N on Si's site near the interface of pseudomorphic Si0.75Ge0.25 on Si(001), depth 3.1 Å in Si0.75Ge0.25 from interface 1, 4 Si nearest neighbours by HSE06 (remark: one site in one model; this method missed its lab check) -> effective correlation energy U (charge 0) 0.49 eV